Crystal & Space group & Method & Harmonic mean of the directional hole effective masses [m₀] \\
\hline
Hg2Cd4Se4TeS & No. 8 & EV93 & 0.191 \\
MgSr4Se5 & No. 166 & r2SCAN meta-GGA & 0.550 \\